First-principles data

* SbPO₅ (space group C2/c), shear strain of +1.2% between the [010] and [100] directions: LDA mean electron effective mass 0.66 m_e
* ilmenite-type lithium metaniobate: PBEsol (remark: doubtful) mean electron effective mass 2.09 m_e
* rubidium hexafluorozirconate (space group P-3m1): SCAN mean electron effective mass 3.52 m_e
* indium(II) selenide, 2D form, biaxial in-plane strain ε = -0.75%: TPSS mean electron effective mass 0.19 m_e
* copper gallium iodide CuGaI₄ (space group I-4), (001) plane strained biaxially by +2.25%, remaining dimensions unchanged: PBE mean electron effective mass 0.81 m_e
* barium hafnium zirconium oxide Ba₂HfZrO₆ (space group Fm-3m), -1.5% uniaxial strain parallel to [110]: PBE mean electron effective mass 0.48 m_e
* magnesium zinc oxide MgZn₃O₄ (space group P3m1), (0001) plane strained biaxially by +2.4%, remaining dimensions unchanged: PBEsol mean electron effective mass 0.18 m_e
* ditantalum pentoxide (space group Pbam), (010) plane strained biaxially by +2.4%, remaining dimensions unchanged: PBE (remark: doubtful) mean electron effective mass 0.99 m_e